Simulation summary

We ran r2SCAN+U on CaMn8O16 in Pc and found that its volume per atom is 10.8 Å³ per atom.